Simulation summary

Compound, Symmetry, Method, Calculated band gap Eg [eV]
V4Co3Os, Im-3m, OFR2, 0.00
In2HfO5, Cmcm, HISS+SOC, 4.97